tetragonal Au$_{4}$RuSc$_{5}$ [P4/mmm], Lu at the Sc position (LuSc) (site 1 of 3), 20% Lu doping
functional: SOGGA
electronic DOS in a window of about ±0.4 eV centered on the Fermi energy: 0.660 states/eV per atom

monoclinic copper(I) telluride (Cu$_{2}$Te) [C2/m]
functional: HISS
electronic DOS in a window of about ±0.4 eV centered on the Fermi energy: 0.145 states/eV per atom

rhombohedral VHf$_{4}$C$_{5}$ [R-3m], neutral C-site vacancy ($\mathrm{v_{C}}$) (site 1 of 3), periodic cell with 30 atoms
functional: vdW-DF2
electronic DOS in a window of about ±0.4 eV centered on the Fermi energy: 0.241 states/eV per atom

cubic PdCo$_{4}$Zr [F-43m], neutral interstitial C atom ($\mathrm{C_{i}}$), periodic cell with 24 atoms
functional: r2SCAN+rVV10
electronic DOS in a window of about ±0.4 eV centered on the Fermi energy: 0.857 states/eV per atom
spin polarisation in the vicinity of the Fermi level: -52.96 %
net spin magnetisation per cell: 24.62 Bohr magnetons
largest on-site spin moment: 1.914 Bohr magnetons

trigonal Zn$_{3}$Co$_{2}$Hf$_{3}$ [P31m], Fe at the Co position (FeCo), 1 in every 6 substituted
functional: LDA
electronic DOS in a window of about ±0.4 eV centered on the Fermi energy: 0.687 states/eV per atom

tetragonal Rh$_{6}$ZrSc [P4/mmm], neutral Sc-site vacancy (VSc), periodic cell with 32 atoms
functional: r2SCAN
electronic DOS in a window of about ±0.4 eV centered on the Fermi energy: 0.883 states/eV per atom

tetragonal Bi$_{4}$Y$_{5}$S [I4/m], neutral Y-site vacancy (VY) (next to 4 Bi and 2 S), periodic cell with 30 atoms
functional: PBEsol
electronic DOS in a window of about ±0.4 eV centered on the Fermi energy: 0.268 states/eV per atom

trigonal CuPd$_{2}$Sc$_{3}$ [P-3m1]
functional: v2-sregTM
electronic DOS in a window of about ±0.4 eV centered on the Fermi energy: 0.730 states/eV per atom

tetragonal SnCuPdPt [I-4m2]
functional: HSE06
electronic DOS in a window of about ±0.4 eV centered on the Fermi energy: 0.298 states/eV per atom

rhombohedral Al$_{3}$Cu$_{2}$Ag$_{2}$ [R3m], neutral Ag-site vacancy (VAg) (next to 9 Ag and 3 Cu), periodic cell with 28 atoms
functional: r2SCAN+SOC
electronic DOS in a window of about ±0.4 eV centered on the Fermi energy: 0.278 states/eV per atom

orthorhombic CuPt$_{3}$La$_{4}$ [Pmm2], neutral Pt-site vacancy (VPt) (site 1 of 3), periodic cell with 32 atoms
functional: PBEsol
electronic DOS in a window of about ±0.4 eV centered on the Fermi energy: 0.830 states/eV per atom

tetragonal Pt$_{3}$TaCa$_{2}$Si$_{4}$ [P-4m2]
functional: TM
electronic DOS in a window of about ±0.4 eV centered on the Fermi energy: 0.404 states/eV per atom

triclinic In$_{2}$Ni$_{2}$Na [P-1]
functional: HISS
electronic DOS in a window of about ±0.4 eV centered on the Fermi energy: 0.333 states/eV per atom

Hf3Ti3Mo2N8 [P2/m]
functional: SOGGA
electronic DOS in a window of about ±0.4 eV centered on the Fermi energy: 0.466 states/eV per atom

tetragonal GaNi$_{2}$O$_{4}$ [I4$_{1}$/amd], Ge at the Ga position (GeGa), 1 in every 4 substituted
functional: PBEsol
electronic DOS in a window of about ±0.4 eV centered on the Fermi energy: 0.459 states/eV per atom
spin polarisation in the vicinity of the Fermi level: 70.94 %
net spin magnetisation per cell: 13 Bohr magnetons
largest on-site spin moment: 1.296 Bohr magnetons

TlCoF6 [R-3], Ge substituting for Tl, 1 in 4
functional: r2SCAN
remark: doubtful: the run may have ended in a false, metastable or unconverged electronic or spin state
electronic DOS in a window of about ±0.4 eV centered on the Fermi energy: 0.218 states/eV per atom
spin polarisation in the vicinity of the Fermi level: -99.96 %
largest on-site spin moment: 3.086 Bohr magnetons

monoclinic Sn$_{4}$MgSe$_{5}$ [C2/m], Ga at the Sn position (GaSn) (site 2 of 2), 1 in every 12 substituted
functional: PBEsol
electronic DOS in a window of about ±0.4 eV centered on the Fermi energy: 0.219 states/eV per atom

tetragonal PtRhYSi$_{2}$ [I-4m2]
functional: HSE12
electronic DOS in a window of about ±0.4 eV centered on the Fermi energy: 0.354 states/eV per atom

cubic Mo$_{2}$Nb [Fd-3m]
functional: optB88-vdW
electronic DOS in a window of about ±0.4 eV centered on the Fermi energy: 1.110 states/eV per atom

tetragonal SnPt$_{5}$P [P4/mmm], Ir at the Pt position (IrPt) (11-fold site), 1 in every 20 substituted
functional: AM05
electronic DOS in a window of about ±0.4 eV centered on the Fermi energy: 0.334 states/eV per atom

orthorhombic Ni$_{3}$Pd$_{2}$GeSi$_{3}$ [Amm2]
functional: r2SCAN
electronic DOS in a window of about ±0.4 eV centered on the Fermi energy: 0.345 states/eV per atom

tetragonal Al$_{2}$NiRh [P4/mmm]
functional: HSE06
electronic DOS in a window of about ±0.4 eV centered on the Fermi energy: 0.275 states/eV per atom
G$_{VRH}$: 89.41 GPa
Hill-averaged Young's modulus: 231.9 GPa
second-order elastic constant C$_{11}$: 301.9 GPa
second-order elastic constant C$_{12}$: 114.6 GPa
second-order elastic constant C$_{13}$: 164.1 GPa

L12 Pt$_{3}$Cr [Pm-3m], Au at the Cr position (AuCr), 25% Au doping
functional: WC
electronic DOS in a window of about ±0.4 eV centered on the Fermi energy: 1.144 states/eV per atom
spin polarisation in the vicinity of the Fermi level: 45.00 %
net spin magnetisation per cell: 6.899 Bohr magnetons
largest on-site spin moment: 2.373 Bohr magnetons

tetragonal Pt$_{9}$Mn$_{2}$Hf [P4/mmm], Ag at the Pt position (AgPt) (site 4 of 4), 11.1% Ag doping
functional: HSE06
electronic DOS in a window of about ±0.4 eV centered on the Fermi energy: 0.401 states/eV per atom
spin polarisation in the vicinity of the Fermi level: 6.41 %
net spin magnetisation per cell: 10.39 Bohr magnetons
largest on-site spin moment: 4.431 Bohr magnetons